Calculated properties

compound & space group & case & method & result \\
\hline
monoclinic MoWSe$_{4}$ & C2/m & atomically thin sheet, 2 layers & PBE+D3(BJ) & ionisation energy 4.99 eV \\
hexagonal BiSnMn$_{6}$ & P-6m2 & - & AM05 & N(E) within ~0.4 eV of E$_{F}$ 1.077 states/eV per atom; spin polarization near the Fermi level 19.49 %; maximum local spin moment 1.841 Bohr magnetons \\
NiAl3 & C2/m & (010) surface, 5.6 Å film & PET-OMat-S (machine-learned potential) & E$_{surf}$ 1.14 J m⁻² \\
3R-NbS2 & R3m & sheet, 3 layers & DFT-LDA & vacuum work function 6.32 eV \\
vacancy-ordered double perovskite PdRb$_{2}$Cl$_{6}$(111) surface & - & 17.1 Å film & r2SCAN meta-GGA & ionisation energy 7.01 eV \\
monoclinic Nb$_{6}$BC$_{3}$ & C2 & neutral boron-on-carbon antisite defect (B$_{\mathrm{C}}$) (next to 1 C and 8 Nb), 30-atom cell & DFT (PBEsol) & N(E) within ~0.4 eV of E$_{F}$ 0.390 states/eV per atom \\
orthorhombic Sn$_{2}$Li$_{7}$ & Cmmm & neutral tin-on-lithium antisite defect (Sn$_{\mathrm{Li}}$) (site 1 of 6), 36-atom cell, Li-rich & PET-OMat-S (machine-learned potential) & E$_{form}$ 2.55 eV \\
cubic AlNiReLu & F-43m & neutral lutetium-on-rhenium antisite defect (Lu$_{\mathrm{Re}}$), 32-atom cell, from the pure elements & PET-OMat-S (machine-learned potential) & E$_{form}$ -0.63 eV \\